First-principles data

CsRb2BiF6 in R3 (-1% biaxial strain in the (0001) plane) was studied in GGA-PBEsol (remark: without LO-TO splitting), where its top zone-centre optical mode equals 418 1/cm.
Within SevenNet-0 (machine-learned potential), La2GaAl2Ge in P-6m2 (-0.5% biaxial strain in the (0001) plane) (remark: without LO-TO splitting) is found to have a top zone-centre optical mode of 302 1/cm.
Ge3Si4 in #160 was studied in r2SCAN meta-GGA (remark: without LO-TO splitting), where its top zone-centre optical mode equals 503 1/cm.
TiNbSi2 in Immm was studied in GGA-PBEsol (remark: without LO-TO splitting), where its top zone-centre optical mode equals 389 1/cm.